Computed values

SnCuO2 (P4mm, no. 99) was studied in PBE+D3(BJ), where its calculated band gap equals 0.0 eV.
boron nitride (Fmm2, no. 42) was studied in HSE06@PBE, where its calculated band gap equals 4.6 eV. Measurements on BN (hexagonal, P63/mmc) find a band gap of 6.0 eV (direct).